Computed values

Task: estimate the r2SCAN+SOC result for the (110) facet of Y₂ZrAs₃ (I4/mmm) (film 11.2 angstroms in thickness).
Answer: vacuum work function 3.5 eV

Q: What does r2SCAN+rVV10 give for the (001) facet of CrBr₂ (P4₂/mnm) (film 5.6 angstroms in thickness)?
A: The vacuum work function is 5.5 eV.

Q: What does r2SCAN+SOC give for the (100) facet of Pd₈SbSe₂ (C2/m) (film 13.9 angstroms in thickness)?
A: The vacuum work function is 4.7 eV.

Task: estimate the DFT (PBEsol) result for a (010) surface slab of Ti₂Nb₂In (~11 Å thick, indexed on the ordered crystal's axes).
Answer: vacuum work function 4.2 eV

Q: What does DFT (PBEsol) give for the (001) surface of HfZrCuSi4 (Cmcm) (5.5 Å film)?
A: The vacuum work function is 4.4 eV.

Q: What does hybrid DFT (HSE06) give for the (110) facet of Pt₃Ni (Pmmm) (film 4.4 angstroms in thickness) (remark: doubtful)?
A: The vacuum work function is 5.4 eV.

Task: estimate the MS0 result for the (010) surface of Sr2AgZn (Amm2) (9.1 Å film).
Answer: vacuum work function 2.9 eV

Task: estimate the DFT (PBEsol) result for the (110) facet of SrSb₂ (P2₁/m) (film 12.7 angstroms in thickness).
Answer: vacuum work function 4.2 eV

Task: estimate the DFT (r2SCAN) result for the (0001) surface of CrRh3 (P63/mmc) (8.4 Å film) (remark: doubtful).
Answer: vacuum work function 4.9 eV

Q: What does DFT (r2SCAN) give for the (110) surface of V8Co (I4/mmm) (18.5 Å film)?
A: The vacuum work function is 4.9 eV.

Task: estimate the DFT (LDA) result for the (101̄0) facet of Ta₅Mo (P3̄m1) (film 15.9 angstroms in thickness).
Answer: vacuum work function 3.6 eV

Task: estimate the DFT (PBEsol) result for a (110) surface slab of PdCd (roughly 11 Å in thickness, outermost Cd sites occupied by Hg).
Answer: vacuum work function 4.5 eV

Task: estimate the r2SCAN+SOC result for the (111) facet of L12 TiRh₃ (film 11.0 angstroms in thickness).
Answer: vacuum work function 4.6 eV

Task: estimate the hybrid DFT (HSE06) result for the (110) facet of HfRuCoAl (F4̄3m) (film 4.3 angstroms in thickness).
Answer: vacuum work function 4.2 eV

Q: What does HSEsol+SOC give for the (100) facet of Ni₃Cu₂Ga (Cmmm) (film 5.5 angstroms in thickness)?
A: The vacuum work function is 4.9 eV.

Task: estimate the r2SCAN+rVV10 result for the (101̄0) facet of ScCo₂ (P6₃/mmc) (film 4.1 angstroms in thickness).
Answer: vacuum work function 3.2 eV

Task: estimate the SCAN+rVV10 result for the (100) surface of Y6CSe3S2 (C2/m) (9.5 Å film).
Answer: vacuum work function 3.5 eV

Q: What does DFT (PBEsol) give for the (110) facet of Hf₂Ru (P4/mmm) (film 9.1 angstroms in thickness)?
A: The vacuum work function is 4.2 eV.

Q: What does HISS give for the (100) facet of HfTi₄C₅ (C2/m) (film 8.9 angstroms in thickness)?
A: The vacuum work function is 4.1 eV.

Task: estimate the BLYP result for the (100) surface of BaZnGe3 (I4mm) (7.1 Å film).
Answer: vacuum work function 2.8 eV

Task: estimate the DFT (PBEsol) result for the (100) surface of HfAgGe2 (P4/nmm) (5.8 Å film).
Answer: vacuum work function 4.4 eV

Task: estimate the DFT (r2SCAN) result for the (112̄0) facet of SrNiAl₂ (R3̄m) (film 8.3 angstroms in thickness).
Answer: vacuum work function 3.5 eV

Q: What does DFT (PBEsol) give for the (100) facet of Rh₃Al (I4/mmm) (film 7.6 angstroms in thickness)?
A: The vacuum work function is 4.9 eV.

Q: What does BEEF-vdW give for the (101̄0) facet of Cu₃Zn (P6₃/mmc) (film 8.8 angstroms in thickness)?
A: The vacuum work function is 4.8 eV.